Simulation summary

rVV10 run on IrSe4Sn (space group C2/m, #12), biaxially strained by -0.8% in the (100) plane finished: cell volume per atom = 24.1 Å³ per atom
LDA (VWN) run on HfPt2Se4Te2 (space group P-3m1, #164) (remark: doubtful) finished: D(E) averaged from about 0.2 eV below to about 0.2 eV above E_F = 0.324 states/eV per atom
r2SCAN+D3(BJ) run on Br5ILi2Te (space group Cm, #8), +2% [100] uniaxial strain, lateral dimensions fixed (remark: without LO-TO splitting) finished: maximum zone-center phonon frequency (no LO-TO splitting) = 268 cm⁻¹
HSE06 run on AgLiSe (space group F-43m, #216) finished: calculated bandgap = 0.53 eV